Simulation summary

Q: What does PBEsol give for AlZn2AgS4 in No. 121?
A: The θD from the mean sound velocity is 322.4 K.

Q: What does HSE06 give for AlSc2Y2N5 in No. 166?
A: The formation energy is -1.7 eV/atom.

Task: estimate the r2SCAN result for Ba3As2P4N8O6 in No. 2 (uniaxial strain ε = +2.4% along [001]).
Answer: volume per atom 14 Å³/atom

Task: estimate the r2SCAN result for SrHN in No. 63.
Answer: lattice parameter a 5.208 Å, lattice constant b 6.320 Å, c 5.464 Å, density 3.791 g/cm3, average nearest-neighbor distance 1.503 Å and average distance d_avg from Sr to the 10 nearest atoms 2.728 Å

Task: estimate the PBEsol result for SnZn2Ba in No. 166.
Answer: bulk modulus B0 39 GPa

Q: What does HSE06 give for BiSb3Si2O10 in P1?
A: The theoretical band-gap energy is 3.7 eV.

Task: estimate the LDA result for NbAg3S4 in No. 215 (remark: doubtful: it includes the strain energy of another functional's geometry).
Answer: formation energy -0.5 eV/atom

Q: What does PBEsol give for HgZnS2 in No. 156 (constrained to the ZnHgSe2 lattice)?
A: The lowest zone-center optical phonon frequency (negative if imaginary) is 29.27 cm-1.

Task: estimate the r2SCAN+rVV10 result for W5Nb3 in No. 229 (constrained to the V3W5 lattice).
Answer: density of states within about 0.2 eV of the Fermi energy 0.401 states/eV per atom

Task: estimate the PBEsol result for HgAgAsO4 in No. 82 (remark: doubtful: two programs disagree under PBEsol).
Answer: formation energy -0.7 eV/atom

Q: What does LDA give for magnesium scandium selenide in No. 121 (constrained to the MgAl2Se4 lattice)?
A: The static relative permittivity is 9.

Q: What does PBEsol give for IrNbTi2 in No. 40?
A: The formation energy is -0.6 eV/atom.